DFT results

## TlMnPO4 (space group P63)
r²SCAN+U results
E_form: -2.16 eV per atom

## CsBF4 (space group I4_1/amd, #141)
r²SCAN0 results
E_form: -3.35 eV per atom
experiment: CsBF4 (Pnma): formation enthalpy -1887.8 kJ/mol (298 K)

## Cs3AlBrCl5 (space group F-43m)
r2SCAN meta-GGA results
E_form: -2.08 eV per atom

## MnS (space group P-43m, #215)
GGA-PBE results
E_form: -0.63 eV per atom
experiment: MnS (cubic): formation enthalpy -214.2 kJ/mol, or -1.11 eV/atom (298 K)